{"compound": "the reaction Al(C2H5)F2* → AlF2* + C2H5* on Al-terminated NiAl(100)", "method": "optB88-vdW//rev-vdW-DF2", "remark": "this method puts whole depositions too far uphill", "reaction energy with each species adsorbed separately [eV]": 0.08}